With r2SCAN+D3(BJ), we obtain for C substituting for N (site 3 of 8) in InGa4Al3N8 (Pm) (1 in 16) a substitution energy E_sub of 4.08 eV.
Calculations on a Ba-on-Mg substitution (12-fold site) in Mg2Si (Pnma) (site fraction 1/16) with rev-vdW-DF2 (remark: doubtful: it includes the strain energy of another functional's geometry) yield a substitution energy E_sub of 0.39 eV.
With N12, we obtain for a Zn-on-W substitution in orthorhombic WP2 (site fraction 1/12) (remark: doubtful: it includes the strain energy of another functional's geometry) a substitution energy E_sub of 3.42 eV.
With r2SCAN+D3(BJ), we obtain for a Cd-on-Zn substitution (4-fold site) in Y2AgZn3Ga4 (P-4m2) (site fraction 1/12) a substitution energy E_sub of 0.27 eV.
Calculations on a Cd-on-Hg substitution (site 5 of 5) in ordered HgSe0.2Te0.8 (Cm) (site fraction 1/15) with PET-OMat-S+D3(BJ) (machine-learned potential) yield a substitution energy E_sub of -0.50 eV.
Calculations on As substituting for Ge (4-fold site) in Ca2Cu4PtGe3 (C222) (1 in 9) with PET-OMat-S (machine-learned potential) yield a substitution energy E_sub of -0.17 eV.
With r²SCAN, we obtain for a Ta-on-Ca substitution in brownmillerite-type Ca2Al2O5 (site fraction 1/8) a substitution energy E_sub of 6.42 eV.
Calculations on an Al-on-Ga substitution (site 4 of 5) in ordered In0.375Ga0.625P0.875As0.125 (Pmm2) (site fraction 1/10) with WC (remark: doubtful: it includes the strain energy of another functional's geometry) yield a substitution energy E_sub of -0.37 eV.
Calculations on a Sn-on-vanadium substitution in Sc3VO7 (C222_1) (site fraction 1/4) with AM05 (remark: doubtful: it includes the strain energy of another functional's geometry) yield a substitution energy E_sub of 4.21 eV.
Calculations on Mg substituting for Bi (4-fold site) in LaPdBi2 (C2/m) (1 in 16) with PBEsol yield a substitution energy E_sub of 0.17 eV.
With PBEsol, we obtain for a Li-on-Ni substitution in Pt3NiCuAl3 (R3) (site fraction 1/4) a substitution energy E_sub of 0.09 eV.
Calculations on Si substituting for Bi (site 2 of 2) in LaScBi2O6 (R3) (1 in 6) with r2SCAN+D3(BJ)-ATM (remark: doubtful: the cells may differ in a second way, such as a distortion that only some of them made, so their differences needn't come from the stated change) yield a substitution energy E_sub of -3.78 eV.
With PBEsol, we obtain for a Li-on-B substitution in chalcopyrite CuBS2 (site fraction 1/10) a substitution energy E_sub of -0.15 eV.
With MACE-MPA-0 (machine-learned potential), we obtain for a C-on-P substitution (site 1 of 2) in ordered AlP0.5As0.5 (R3) (site fraction 1/8) a substitution energy E_sub of 1.92 eV.
With HSE06, we obtain for Y substituting for Ca in CaAgGe2 (Pnma) (1 in 8) a substitution energy E_sub of -0.55 eV.
With PBEsol, we obtain for Lu substituting for Y in orthorhombic LaYO3 (Pnma) (1 in 8) a substitution energy E_sub of 0.00 eV.